Calculated properties

We ran HSE06 ΔSCF on r2SCAN+rVV10 geometries on an N atom (in C6H14N; bonded to 2 C, and to Ti of the surface) of the adsorbed product of the step SiH3* → SiH2* + H* (earlier: SiH3(NiPr2) dissociates at its bond to NiPr2) on clean anatase TiO₂(101) (surface concentration Γ = 0.86 nm⁻²) (remark: its lab check passed, but had no case like this; the product may have lower forms) and found that its N 1s binding energy (referenced to the vacuum level of the adsorbate-free surface, calibrated to one measured line) is 402.75 eV. We ran PBEsol ΔSCF on r2SCAN+rVV10 geometries on a surface N atom (bonded to 3 Ga, and to Ru of the adsorbate; 0.1 Å below the adsorbate-free surface's top heavy atom) beside reacted RuO4 (split into O3Ru (on Ga and N) and O (on Ga)) on bare GaN(10-10) (coverage 1.01 per nm²) (remark: its lab check passed, but had no case like this; other products may be lower) and found that its N 1s binding energy (referenced to the vacuum level of the adsorbate-free surface, calibrated to one measured line) is 401.90 eV and its N 1s binding energy shift relative to the substrate peak is -0.18 eV. We ran RPBE ΔSCF on r2SCAN+rVV10 geometries on an N atom (bonded to 2 C and Hf) of intact adsorbed Hf(NEtMe)4 on bare W(110) (coverage 0.67 per nm²) (remark: its lab check passed, but had no case like this; the hole is probably overscreened in this small cell; a charge-transfer final state, so the main line may lie higher) and found that its BE(N 1s) relative to the Fermi edge with single-line experimental calibration is 398.11 eV. When an N atom (bonded to 2 C and Hf; one of 2 alike) of intact adsorbed Hf(NEtMe)4 on hydroxylated (1̄11) face of monoclinic-phase ZrO₂ bearing 4.5 bridging OH groups per square nanometer (surface concentration Γ = 0.75 nm⁻²) is calculated with r2SCAN ΔSCF on r2SCAN+rVV10 geometries (remark: its lab check passed, but had no case like this; at best metastable, as a reacted form is lower; a bond of the surface opens), the N 1s binding energy (referenced to the vacuum level of the adsorbate-free surface, calibrated to one measured line) is 401.78 eV. We ran RPBE ΔSCF on r2SCAN+rVV10 geometries on an N atom (in C2H6N; bonded to 2 C, and to Ti of the surface) of the adsorbed product of the step Hf(NMe2)3* → Hf(NMe2)2* + NMe2* (earlier: Hf(NMe2)4 dissociates at its bond to NMe2) on bare TiN(100) (coverage 0.86 per nm²) (remark: its lab check passed, but had no case like this; the program warned about the relaxation's electronic state; the product may have lower forms) and found that its BE(N 1s) relative to the Fermi edge with single-line experimental calibration is 397.79 eV and its N 1s binding energy shift relative to the substrate peak is 0.57 eV. We ran RPBE ΔSCF on r2SCAN+rVV10 geometries on a surface N atom (bonded to 5 Ta, and to W of the adsorbate; 0.6 Å below the adsorbate-free surface's top heavy atom) beside intact adsorbed WCl5 on bare, distorted (100) surface of cubic TaN (surface concentration Γ = 0.65 nm⁻²) (remark: its lab check passed, but had no case like this; the thin slab distorts; the surface is metastable, as it has a lower form; the slab is probably too thin, so it may be 0.4 eV off) and found that its BE(N 1s) relative to the Fermi edge with single-line experimental calibration is 398.04 eV and its N 1s binding energy shift relative to the substrate peak is -0.41 eV. We ran r2SCAN ΔSCF on r2SCAN+rVV10 geometries on an N atom (in C4H12NO3Si; bonded to 2 C and Si; accepting an H bond from O) of the adsorbed product of the step O-SiMe2(NMe2)* + O3 → O-SiMe(NMe2)(OOOMe)* (earlier: SiMe2(NMe2)2 binds at O-H and loses NMe2 as HNMe2) on SiO₂(101) (α-cristobalite, single SiOH: 4.9 nm⁻²) (surface concentration Γ = 0.61 nm⁻²) (remark: its lab check passed, but had no case like this; the product may have lower forms) and found that its N 1s binding energy (referenced to the vacuum level of the adsorbate-free surface, calibrated to one measured line) is 404.50 eV. We ran PBEsol ΔSCF on r2SCAN+rVV10 geometries on an N atom (in C8H20N2Si; bonded to 2 C and Si, and to Ir of the surface) of reacted SiH2(NEt2)2 (split into C8H20N2Si (on Ir) and 2 × H (on Ir)) on clean (111) surface of iridium (surface concentration Γ = 0.63 nm⁻²) (remark: its lab check passed, but had no case like this; other products may be lower) and found that its BE(N 1s) relative to the Fermi edge with single-line experimental calibration is 398.95 eV. We ran PBEsol ΔSCF on r2SCAN+rVV10 geometries on an N atom (bonded to H and 2 Si, and to Si of the surface) of intact adsorbed SiMe3(NHSiMe3) on bare NiSi(010), in the setting Pnma, whose b is the shortest axis (coverage 0.44 per nm²) (remark: its lab check passed, but had no case like this; the thin slab distorts; the surface is metastable, as it has a lower form; at best metastable, as a reacted form is lower) and found that its BE(N 1s) relative to the Fermi edge with single-line experimental calibration is 399.49 eV. When an N atom (bonded to H, C and Si, and to Si of the surface; donating an H bond to N; N-C 1.56 Å, N-Si 1.93 Å, N-surface Si 1.86 Å) of intact adsorbed SiH2(NHtBu)2 on bare β-Si3N4(0001) (coverage 0.67 per nm²) is calculated with PBEsol ΔSCF on r2SCAN+rVV10 geometries (remark: its lab check passed, but had no case like this; the surface is metastable, as it has a lower form; partly dissociated, with a bond stretched by over 18%; at best metastable, as a reacted form is lower), the N 1s binding energy (referenced to the vacuum level of the adsorbate-free surface, calibrated to one measured line) is 404.78 eV and the N 1s binding energy shift relative to the substrate peak is 1.97 eV.